We ran HSE06@PBE on a two-dimensional (2D) nanosheet of HfSSe (+0.5% biaxial strain in its plane) and found that its E_vac − E_CBM is 4.56 eV.